First-principles data

Formula	System	Theory	Remark	²H quadrupolar coupling constant (C_Q) [MHz]	Quadrupole asymmetry parameter η
amorphous InGaZnO4	H atom (neighbours Zn at 1.66 Å (which has 3 O), Zn at 1.75 Å (3 O); nearest O at 2.69 and 2.70 Å) at an O vacancy holding one H (charge -1; as H on metal; the missing O was bonded to 1 In and 3 Zn; nearest metals Zn at 1.7 Å, Zn at 1.9 Å, Zn at 2.6 Å, In at 3.1 Å and Ga at 3.3 Å)	LAK on r2SCAN geometries	such values missed their lab check, which had only other elements; a learned potential made the glass; metals trap two of the electrons, and in HSE06 such forms are almost never as stable as charge +1	0.055	0.44